First-principles data

formula  case  theory  remark  result
Σ37 (743)[-111] symmetric tilt grain boundary in CsCl-type IrAl  -  DFT-r2SCAN  not checked against measurements; may depend on the cell's size  work of separation, W_sep 3.57 J m⁻²
fcc-Ir(111)/B/fcc-Ir(111) with an interfacial B areal density of 3.5 nm⁻²  bottom layer named first, in-plane close-packed rows parallel, upper lead aligned with lower lead  DFT-r2SCAN  this method missed its lab check; an idealized interface  work of separation W_sep at the weakest plane 4.76 J m⁻²
Σ35 (513)[11-2] symmetric tilt grain boundary in bcc Ta  -  DFT-PBEsol  not checked against measurements; may depend on the cell's size  work of separation, W_sep 4.16 J m⁻²
Σ17(223)[1-10] STGB in rocksalt TaC  -  DFT-PBEsol  not checked against measurements  work of separation, W_sep 5.30 J m⁻²
C54 TiSi2(001)/TiSi2(001) interface with 6.8 N atoms/nm²  close-packed rows parallel across the stack, lowermost layer listed first, axes a, b, c in order of increasing length  DFT-r2SCAN  this method missed its lab check; an idealized interface  work of separation W_sep at the weakest plane 2.22 J m⁻²
the Σ9 (771)/(-5-57)[1-10] asymmetric tilt grain boundary in fcc Cu  -  DFT-PBEsol  not checked against measurements; a lower structure may exist; may depend on the cell's size  work of separation, W_sep 2.89 J m⁻²
hcp Ru(0001) / 7.3 O atoms per nm² / CsCl-type NiAl(110) junction  bottom layer first, 13 lower to 7 upper surface cells, strain at most 1.1%, close-packed rows parallel  DFT-r2SCAN  this method missed its lab check; an idealized interface; the parted faces rebuild; a lower structure may exist  work of separation W_sep at the weakest plane 2.75 J m⁻²
(22-47)[1-100] STGB in hcp Ru  -  DFT-r2SCAN  not checked against measurements  work of separation, W_sep 4.92 J m⁻²